{"compound": "brownmillerite dicalcium aluminate", "system": "neutral Ca vacancy, Ca-rich regime", "method": "r2SCAN", "unrelaxed formation energy [eV]": 10.07}
{"compound": "RhIn3", "space_group": "P42/mnm", "system": "neutral Rh vacancy, Rh-rich regime", "method": "r2SCAN", "unrelaxed formation energy [eV]": 2.18, "change of net moment [μB]": 0.0}
{"compound": "TmNi2P2", "space_group": "I4/mmm", "system": "neutral Ni vacancy, Ni-rich regime", "method": "r2SCAN", "unrelaxed formation energy [eV]": 0.77, "change of net moment without 4f moments [μB]": 0.0}
{"compound": "Pt3In7", "space_group": "Im-3m", "system": "neutral Pt vacancy, Pt-rich regime", "method": "r2SCAN", "unrelaxed formation energy [eV]": 2.25, "change of net moment [μB]": 0.0}
{"compound": "yttrium oxycyanamide", "space_group": "P-3m1", "system": "neutral N vacancy, N-rich regime", "method": "r2SCAN", "unrelaxed formation energy [eV]": 4.34, "change of net moment [μB]": 1}
{"compound": "BaNiS2", "space_group": "P4/nmm", "system": "neutral Ni vacancy, Ni-rich regime", "method": "r2SCAN", "unrelaxed formation energy [eV]": 1.57, "change of net moment [μB]": 1.2}
{"compound": "copper(I) sulfate", "space_group": "Fddd", "system": "neutral O vacancy, O-rich regime", "method": "r2SCAN+rVV10", "unrelaxed formation energy [eV]": 3.45, "change of net moment [μB]": 0.0}
{"compound": "ottemannite tin sesquisulfide", "system": "neutral S vacancy, Wyckoff position 4c at (0.28, 0.25, 0.71), S-rich limit", "method": "r2SCAN+rVV10", "unrelaxed formation energy [eV]": 2.57, "change of net moment [μB]": 0.0}